| Compound | Symmetry | System | Functional | Remark | Formation energy from the elements [eV atom⁻¹] |
|---|---|---|---|---|---|
| ScTeSe4 | C2/m | two-dimensional structure, 1 layer thick | mBEEF | doubtful: it includes the strain energy of another functional's geometry | -0.64 |
| honeycomb layered Na3SbCo2O6 | - | - | r²SCAN+rVV10 | doubtful: it includes the strain energy of another functional's geometry | -1.62 |